DFT results

Compound & Symmetry & Case & Functional & Remark & Surface energy per unit area [J m-2] & lab value \\
\hline
B$_{3}$O$_{2}$F$_{5}$ (001) & P2$_{1}$, no. 4 & same facet, different termination & r²SCAN & - & 0.1 & - \\
V$_{2}$C (111) & Pnma, no. 62 & - & r²SCAN & - & 3.2 & - \\
ZrSnO$_{3}$ (11$\bar{2}$3) & R3m, no. 160 & - & r²SCAN & - & 1.0 & - \\
Ta$_{13}$Nb$_{2}$ (201) & P4$_{2}$/mnm, no. 136 & - & r²SCAN & - & 2.8 & - \\
α-SnSe (210) & Pnma, no. 62 & - & r2SCAN+rVV10 & - & 0.3 & - \\
Ca4Al2Ge2O10(O2) & P1 & (1-10) surface & r2SCAN+rVV10 & - & 1.3 & - \\
A15 W3Si & Pm-3n & (310) surface & r²SCAN & - & 3.0 & - \\
InGeTe$_{2}$ (10$\bar{1}$7) & R$\bar{3}$m, no. 166 & - & r2SCAN+rVV10 & - & 0.4 & - \\
omega-Zr (11$\bar{2}$1) & P6/mmm, no. 191 & - & r2SCAN+D4 & - & 2.0 & Zr (α (hcp), P63/mmc): mean surface energy 1.9 J/m² \\
TaSi$_{2}$ (211) & I4/mmm, no. 139 & - & r²SCAN & - & 2.3 & - \\
LiPt$_{2}$Be$_{2}$ (105) & I4/mmm, no. 139 & - & r²SCAN & perhaps lowered by a distortion & 0.6 & - \\
HgSbP & P3m1 & (0001) surface & r2SCAN+rVV10 & - & 0.4 & - \\